When a (100) slab of Gd2TiO5 [No. 14] is calculated with band alignment (HSE06, as a correction to r2SCAN) (remark: about 0.3 eV less on a face of like energy), the limiting energy barrier from GaAs at the lowest-energy facet with the HSE06 hybrid functional is 1.91 eV.